DFT results

We ran r2SCAN with semicore states on a Ga atom (bonded to 4 O at 1.80 to 1.91 Å) (the higher in coupling of 2 such) in a-InGaZnO4 (low density, 5.53 g/cc) (defect-free, melt-quenched sample 5) (remark: such values missed their lab check; a learned potential made the glass) and found that its quadrupole coupling C_Q of ⁷¹Ga is 21.3 MHz.